Calculated properties

- RuAl in Pm-3m, free-standing 1.12 nm thick (111) film, 13 atomic layers, both faces Al-terminated, with 6.5 O atoms/nm² adsorbed in an ordered layer on the top face, 300 K, current along [10-1]: RPBE on rescaled r2SCAN geometries (remark: not checked against measurements) ballistic Landauer conductance per unit width at μ − E_F = -0.2 eV 12.0 G₀/nm, ballistic Landauer conductance per unit width at μ − E_F = -0.1 eV 11.4 G₀/nm, ballistic Landauer conductance per unit width at μ − E_F = +0.1 eV 9.73 G₀/nm, ballistic Landauer conductance per unit width at μ − E_F = +0.2 eV 8.57 G₀/nm
- a Ga dangling bond (backed by three N) with added O near the interface of Si3N4 on the polar faces of GaN, 0.6 Å into the GaN from interface 1, the Ga face, (0001), of GaN against Si3N4: HISS (remark: one site in one model; the site was built around H, so may be tight; a lower structure may be missing; the passivant also bonds to other atoms; not checked against measurements) reaction energy ΔE of passivation by atom exchange with O2 molecules, for a Fermi level in the middle of the GaN band gap (ΔE < 0 if exothermic) -3.00 eV, passivation reaction energy (negative if exothermic) from H2O, releasing H2 (Fermi level at mid-gap of GaN) -0.24 eV
- hydrogen-terminated diamond(111) with one H per top C atom, surface C atom (bonded to 3 C, and to Hf of the adsorbate; 0.1 Å above the adsorbate-free surface's top heavy atom) beside the adsorbed product of the step C-H* + Hf(NMe2)4 → C-Hf(NMe2)3* + HNMe2, coverage 1.14 per nm²: r2SCAN on r2SCAN+rVV10 geometries (remark: the product may have lower forms) Q_Bader of C (ground state) -0.40 e, C Bader charge (core-hole state, incl. hole charge) -1.08 e
- oxidation of the Si–Ge bond in SiH(GeH3)2-GeH3 (a cluster model of SiGe) by aqueous H2O2 in the presence of F⁻, 3 further explicit waters, etchant at 1 mol/L, its parts already together, multistep oxidation: LC-ωPBE-D3(BJ)/SMD//B3LYP-D4 (remark: this method missed its lab check; the change with temperature is unreliable; ωB97M-V's barriers for Ge and SiGe are far above those from measured etch rates) log10 of the per-bond transition state theory rate in s⁻¹ at 80 °C with 1 M preformed etchant complex -8.9
- hydrogen at the coincidence-lattice interface of rhodium (111) with the oxygen-terminated (0001) face of α-quartz SiO2, one solute atom per 0.81 nm², matched at 13:4 surface cells, rotated by 13.9°, SiO2 strained by -1.5% and -1.5%: r2SCAN (remark: not checked against measurements; an idealized interface, with no sites tried inside the SiO2) segregation energy at the most stable site, relative to an interstitial site in bulk Rh (negative = favorable segregation) -1.46 eV
- orthorhombic ordered Mg0.5Zn0.5O in No. 26, Cr incorporated on the Mg sublattice (CrMg), an ordered alloy: HSE06 (remark: this method missed its lab check on levels) zero-phonon line energy E_ZPL for capture of an electron by the defect with charge +2 2.01 eV, relaxation energy E_rel (electron capture, initial charge +2) 1.35 eV, average phonon energy for electron capture in charge state +2 86 meV, Huang–Rhys factor S (lower bound, electron capture, q = +2) 15.7, classical barrier for electron capture by multiphonon emission at a center of charge +2 0.08 eV
- extra cadmium atom in porous organosilicate glass (SiCOH) with a 2:3 methyl-to-Si ratio, charge +2, mean over cells' lowest sites: r2SCAN (remark: the glass is a bond-switching model) net Bader charge of Cd 1.40 e, net magnetic moment (spin) 0.0 μB
- Al/o-HfO2/Al stack in short circuit ((001)-oriented Pca2_1 film, (111)-oriented metal), 8 cation planes thick, fcc Al strained to fit the film, abrupt single-domain model, polarization counted from cubic fluorite: r2SCAN+rVV10 (remark: not checked against measurements; the electrode is strained by up to 7.3%) normal component of the electric field within the film (negative if directed against the polarisation) 1.1 MV/cm
- Si–Si oxidation reaction between the HO2⁻ anion and the SiF3–SiH2SiH3 molecular cluster model of silicon in water, 3 further explicit waters, etchant at 1 mol/L, multistep oxidation: ωB97M-V/SMD//B3LYP-D4 (remark: this method missed its lab check) G_rel of the reactant complex (RC) at 25 °C, with the infinitely separated reactants set to zero 15.8 kJ/mol, Gibbs energy change from the separated reactants to the first intermediate (adduct) at 25 °C -67.4 kJ/mol, Gibbs energy at 25 °C of the 2nd TS (Si–O bond formation, 3 hydrogen transfers) minus that of the separated reactants -2.6 kJ/mol, Gibbs free energy of the second intermediate (adduct) relative to the separated reactants at 25 °C -38.0 kJ/mol, free energy at 25 °C of the third activated complex (cleavage of the Si-O bond) with the separated reactants taken as zero -37.7 kJ/mol, free energy of adduct intermediate IM3 with respect to the isolated reactants at 25 °C -62.1 kJ/mol
- bare Rh(111), ordered monolayer of the alcohol C12H26O (R-OH → RO* + ½ H2, R = dodecyl), 4.6 molecules per nm², 2 per cell: r2SCAN+rVV10 on rev-vdW-DF2 geometries (remark: this kind of calculation missed its lab check; such changes were mostly too negative) WF shift vs. uncoated substrate -1.76 eV
- amorphous In-Ga-Zn oxide (In:Ga:Zn = 10:1:1), In atom (bonded to 5 O at 2.01 to 2.31 Å), defect-free, quenched sample 5: HSE06 on r2SCAN geometries (remark: such values missed their lab check, which had only other elements; a learned potential made the glass) ¹¹⁵In NMR quadrupolar coupling parameter C_Q -342 MHz
- SnF4 (001), reaction Sn(en)* + 4 F* → Sn vacancy + SnF4(en)(g) (en = ethylenediamine) at a top Sn atom (originally bonded to 6 F), 1.65 nm² cell: HSE06-D3(BJ)//r2SCAN+rVV10 (remark: not checked against measurements) energy change on desorption of the etch product 4.15 eV
- Ag_Ti substitutional defect in amorphous Ru50Ti50, mean over sites: r2SCAN (remark: not checked against measurements; a learned potential made the glass; only 1 site gave a value; sites were chosen for an easy hop of the host's atom) vacancy binding energy, E_b, with a neighbouring Ti vacancy (positive if attractive) 0.18 eV, E_m into a neighbouring V_Ti 0.69 eV
- Be-doped SiGe (F-43m, 7.3×10²⁰ cm⁻³, 3.12% of Ge sites substituted), ordered alloy, periodic array of neutral dopants, at the undoped r2SCAN lattice, no spin-orbit coupling: HSE06 on r2SCAN geometries (remark: not checked against measurements) host-core-aligned shift of the valence band maximum (VBM) with doping 0.220 eV, spectral weight retained by the valence band edge 95 %, Be character at the top of the valence band 3.3 %, ΔE_CBM (doped minus undoped, host cores aligned) 0.087 eV, CBM spectral weight 99 %, Be contribution to the conduction band minimum 0.3 %
- Si44O66 model of amorphous SiOₓ with x = 1.5, reaction Si-O + HCl → Si-Cl + H-O of one molecule with one Si-O bond, at one 1.66 Å bond picked for a low transition state, with the attacked Si bonded to 2 O and 2 Si, and the leaving O to 2 Si at an angle of 145° to the bond: r2SCAN+rVV10 (remark: the glass is a bond-switching model; rough, as the saddle's unstable mode wasn't resolved) ZPE correction to the TS energy (relative to the gas-phase molecule and the empty glass) 0.11 eV
- otherwise bare AlSb(110), reaction CH3* + H* → CH4(g) (recombinative desorption) at two top atoms that face each other across a trough (Al-CH3 and Sb-H), 1.61 nm² cell: r2SCAN+rVV10 d(C–H) at the TS (bond formed) 1.58 Å, transition-state interatomic distance of the Al–C bond broken in the reaction 2.12 Å, transition-state interatomic distance of the Sb–H bond broken in the reaction 1.98 Å, lower bound on the imaginary mode frequency at the first-order saddle point 1152 cm^-1
- Ge dangling bond back-bonded to two Ge and one O near the GeO2/Ge(001) interface, 0.9 Å into the Ge from interface 1, total charge 0, reaction: Ge-F + H2O → Ge-OH + HF: HISS (remark: one path at one site in one model; more than one step, with one saddle converged; not checked against measurements) forward activation energy 0.90 eV, E_a,rev 0.77 eV
- bare TiN(100), reaction AlMe2(OiPr) → AlMe(OiPr)* + Me* (dissociative adsorption), 1.16 nm² cell: r2SCAN+rVV10 (remark: not checked against measurements; its electronic state is in doubt) E_rxn (product vs. separated reactants) -0.90 eV
- pristine AlAs(001) c(4×4)β, reaction H2(g) → H* + H* (dissociative adsorption) at the two atoms of one dimer (bare As and bare As), the dimer is the middle one of its block, 1.28 nm² cell: rev-vdW-DF2//r2SCAN+rVV10 (remark: r2SCAN+rVV10 missed its lab check on barriers) activation barrier from the adsorbed state 2.07 eV, relative energy of the transition state (zero = separated reactants) 2.04 eV
- amorphous Ga-Zn oxide (Ga:Zn = 2:1), O atom (bonded to 2 Ga and 1 Zn; 2.91 Å from the defect) at an O vacancy (charge 0; the missing O was bonded to 3 Ga; nearest metals Ga at 1.6 Å, Ga at 1.7 Å, Zn at 3.4 Å, Zn at 3.4 Å and Ga at 3.5 Å): r2SCAN (remark: such values missed their lab check; a learned potential made the glass; includes a lasting rearrangement of the glass) nuclear quadrupole coupling constant C_Q of ¹⁷O -4.70 MHz, EFG tensor asymmetry 0.74
- the reaction CH3CH2OH* → CH3CHOH* + H* on Ru(0001) precovered with 2.9 CH2CHCH2 per nm², 1.02 nm² cell: harmonic transition-state theory on RPBE//rev-vdW-DF2 log10 of the reverse rate coefficient in s⁻¹ per surface site at 300 °C, for unit coverages of the reacting species 6.3
- Σ5 (310)[001] symmetric tilt boundary in fcc Cu containing interstitial O, one O atom per 0.20 nm² of boundary, pulled along its normal at 0 K with the lateral lattice held, 40-site bicrystal 3.6 Å across at its narrowest with boundaries 12 Å apart, strain counted from the clean bicrystal's length: r2SCAN distance between the Cu-O neighbours that the load stretches most (at 0% strain) 2.04 Å, maximum void radius (center to nearest nucleus) at 0% strain 2.1 Å
- LaCl3 (10-10), reaction La* + Cl* + CH3OH(g) → La(OCH3)* + HCl(g) at a top La atom (originally bonded to 8 Cl), 1.96 nm² cell: ωB97M-V//r2SCAN+rVV10 (remark: not checked against measurements) reaction energy of the ligand's uptake 0.51 eV
- regular Si–Si bond with an extra Cl near the interface of SiO2 on Si0.75Ge0.25(001) strained to the silicon lattice, 1.6 Å into the Si0.75Ge0.25 from interface 1: HSE06 (remark: one site in one model; the passivant doesn't stay bonded at the defect; the defect moves or rebonds away from this site; its depth differs with its charge) net magnetic moment (spin only) in charge state 0 1 μB, nearest-neighbour distance of the Cl atom (Cl–Si), q = 0 2.066 Å, q_IAO(Cl), charge state 0 -0.26 e, largest atomic Hirshfeld spin population, on Ge, charge state 0 0.51 μB